Simulation summary

Sc5ZrRh6 (C2/m), point defect Pd_Rh (next to 6 Sc and 2 Zr), 1 in 18 by DFT-r2SCAN → unit-cell edge length a 4.589 Å, b 13.75 Å, c 6.413 Å, average distance from the dopant site to its 8 nearest neighbors 2.826 Å, relative change in volume per atom 0.407 %
Pd8SbTe2, (100) slab, about 7 Å thick (on the ordered crystal's own axes), with Se for the outermost Te by DFT-HSE06 → calculated electronic band gap 0.00 eV